* RuO(CH3)F3/Ru(0001): rev-vdW-DF2 Bader charge on the adsorbate (net) -1.59 e, ΔΦ_ads at an area of 1.02 nm² per adsorbate 0.73 eV, highest unscaled harmonic adsorbate frequency ω_max 3028 cm⁻¹